Computed values

strontium scandium oxide Sr₂Sc₂O₅ (space group P4/mmm)
functional: DFT-PBEsol
elastic constant C33: 163.9 GPa
elastic constant C44: 45.04 GPa
Poisson's ratio (Hill average): 0.385